Simulation summary

Calculations on the (100) surface of Cr3Mn2 (space group P-421m) with r²SCAN+rVV10 yield a surface energy of 2.2 J/m².